[r2SCAN+rVV10] Cs12Ag5BiCuTa5Te20Se4 [F222], (011) surface: surface energy = 0.2 J/m2
[QSGW with the vertex] OsSeS [P213]: band gap by QSGW with the vertex = 0.72 eV, least direct gap by QSGW with the vertex = 1.06 eV
[r2SCAN+rVV10] RbPa3O8 [P-3m1]: net moment = 0.0 μB/atom
[r2SCAN+rVV10] BaAg2SiS4 [I-42m], (101) surface: surface energy = 0.6 J/m2
[DFT (r2SCAN)] ScNb3O6 [P6322]: net moment = 0.0 μB/atom
[DFT (r2SCAN)] Cu2ThTi2O7 [P4_22_12], (112) surface (remark: perhaps lowered by a distortion): surface energy = 1.1 J/m2
[DFT (r2SCAN)] Pt4Cu [P-3m1]: net moment = 0.0 μB/atom
[DFT (r2SCAN)] Ni3Ga2GeSi3 [P3m1]: shear modulus = 56 GPa, Young's modulus = 149 GPa
[r2SCANh] Cu5GaSi2Se8 [P1]: energy of formation = -0.4 eV/atom
[DFT (r2SCAN)] Th3MnSi5 [P6/mmm]: bulk modulus = 112 GPa
[DFT (r2SCAN)] Pa3AsN4 [R-3m]: bulk modulus = 170 GPa
[hybrid DFT (HSE06)] SrBe(PO4)(OH) [P2_1/c]: calculated least direct gap = 7.66 eV, density = 3.36 g/cm³